Calculated properties

r²SCAN+D4 gives the monoclinic HfTe<sub>3</sub> (001) surface in P2<sub>1</sub>/m, monoclinic an O adsorption energy with the functional used in this calculation of 1.03 eV, a H<sub>2</sub>O adsorption energy E<sub>ads</sub> from the exchange-correlation functional used in this trial of -0.17 eV and an adsorption energy of O relative to that of H<sub>2</sub>O with the functional used in the trial of 1.19 eV. r²SCAN gives the (100) surface of Ba2Ga2O5 in Pbca an O adsorption energy with the functional used in this calculation of 2.76 eV.